crystal & symmetry & case & theory & remark & result & experimental value \\
\hline
Mn6SiGeC2 & I-42m & +1% biaxial strain in the (001) plane & HSE06 & doubtful: it relaxed to a cell whose proportions differ from the given one's by over 8% & density of states within about 0.2 eV of the Fermi level 0.327 states/eV per atom; spin polarisation near the Fermi level -40.22 %; largest spin moment on one atom 3.857 μB; energy relative to the unstrained cell 2.038 meV/atom; mean in-plane stress, positive in tension 2.153 GPa & - \\
Pt2S2Se4Ti & #164 & -1% biaxial strain in the (0001) plane & vdW-DF-cx & - & volume 21 Å³ per atom & - \\
Mn3Si & #223 & - & r2SCAN & doubtful & formation energy 0.0 eV per atom & Mn3Si (Fm-3m): formation enthalpy -136.8 kJ/mol \\
AsCa & #225 & - & r2SCAN+D3(BJ) & doubtful: it includes the strain energy of another functional's geometry & formation energy -0.9 eV per atom & - \\